Q: What does vdW-DF give for the neutral V_Ir defect in SrIrP (space group P2_13, #198) (24-atom supercell, referenced to the pure elements) (remark: doubtful: it includes the strain energy of another functional's geometry)?
A: The formation energy is 1.46 eV.

Task: estimate the MACE-MPA-0 (machine-learned potential) result for a neutral O vacancy in MgO (space group Fm-3m) (54-atom cell, O-rich).
Answer: formation energy 7.43 eV

Q: What does RPBE give for the neutral O_i defect in SnSi5Ge6 (space group P3m1, #156) (36-atom supercell, referenced to the pure elements) (remark: doubtful: it includes the strain energy of another functional's geometry)?
A: The formation energy is -1.42 eV.

Q: What does DFT (LDA) give for the neutral V_Zr defect (site 2 of 2) in Zr2NbMoN4 (space group Pmm2, #25) (32-atom supercell, referenced to the pure elements)?
A: The formation energy is 4.22 eV.

Q: What does SevenNet-0 (machine-learned potential) give for the neutral Fe_P defect in FePI (space group Pmn2_1, #31) (24-atom supercell, referenced to the pure elements)?
A: The formation energy is 2.54 eV.

Q: What does MACE-MPA-0 (machine-learned potential) give for the neutral Zn_i defect in Cd2Zn3S5 (space group Cm, #8) (30-atom supercell, referenced to the pure elements)?
A: The formation energy is 2.24 eV.

Q: What does AM05 give for a neutral Ni vacancy in NiO (space group R-3m) (28-atom cell, O-rich) (remark: doubtful: it includes the strain energy of another functional's geometry)?
A: The formation energy is -1.43 eV.

Task: estimate the DFT-PBE result for the neutral V_N defect (next to 1 Nb, 4 Ti and 1 Zr) in ZrTiNbN3 (space group I4mm, #107) (-1% biaxial (001) strain, 30-atom supercell, elemental reference states).
Answer: formation energy 2.31 eV

Q: What does DFT-PBEsol give for the neutral Ag_Al defect in AgCuAl (space group P3m1, #156) (27-atom supercell, referenced to the pure elements)?
A: The formation energy is 0.36 eV.

Q: What does DFT-PBEsol give for a neutral vanadium antisite on the niobium site in VNbC2 (space group R-3m, #166) (28-atom supercell, referenced to the pure elements) (remark: doubtful: it includes the strain energy of another functional's geometry)?
A: The formation energy is 0.53 eV.

Q: What does optB88-vdW give for the neutral O_i defect in Ge7Si (space group Cmm2, #35) (supercell of 32 atoms, under germanium-rich conditions) (remark: doubtful: it includes the strain energy of another functional's geometry)?
A: The formation energy is -1.99 eV.

Q: What does DFT-PBE give for the neutral H_i defect in MgZnO2 (space group P3m1, #156) (36-atom supercell, referenced to the pure elements)?
A: The formation energy is 1.57 eV.

Q: What does DFT-PBE give for the neutral B_Si defect in Ti6BSi2 (space group P-62m, #189) (27-atom supercell, referenced to the pure elements)?
A: The formation energy is 1.62 eV.

Q: What does DFT (LDA) give for a neutral Mo vacancy (site 1 of 2) in Ta2Mo2CN3 (space group P3m1) (32-atom cell, from the pure elements) (remark: doubtful: it includes the strain energy of another functional's geometry)?
A: The formation energy is 2.80 eV.

Task: estimate the DFT (LDA) result for a neutral Ge-on-Si antisite in GeSi2C2Sn (space group I-4m2) (30-atom cell, from the pure elements) (remark: doubtful: it includes the strain energy of another functional's geometry).
Answer: formation energy 0.38 eV

Task: estimate the PET-OMAD-S (machine-learned potential) result for a neutral Ti-on-Si antisite in TiSiGe (space group P2/c) (24-atom cell, from the pure elements).
Answer: formation energy 0.59 eV